[r²SCAN] LaCeCu2O2S2 [P4mm]: saturation magnetisation μ_0M_s = 0.087 T
[r2SCAN+rVV10] Na3Ce3US8 [R-3m]: saturation magnetisation μ_0M_s = 0.15 T
[r²SCAN] orthorhombic SrZnPu₂N₄ [#63]: saturation magnetisation μ_0M_s = 0.78 T
[r2SCAN+rVV10] monoclinic Cu(O₂)F₂ [#12]: saturation magnetisation μ_0M_s = 0.18 T
[r2SCAN+rVV10] Cs3NpPu2Se6 [C2/m]: saturation magnetisation μ_0M_s = 0.40 T
[r2SCAN+rVV10] tetragonal Cs₂NbAt₂Br₄ [#139]: saturation magnetisation μ_0M_s = 0.034 T
[r²SCAN] cubic Na₃MnH₆ [#225]: saturation magnetisation μ_0M_s = 0.22 T
[r²SCAN] monoclinic TlPuSbO₆ [#8]: saturation magnetisation μ_0M_s = 0.15 T